Computed values

Crystal  Symmetry  Functional  Density of states within about 0.4 eV of the Fermi level [states/eV per atom]
CaLaNi4In2  Pmm2  DFT-LDA  0.751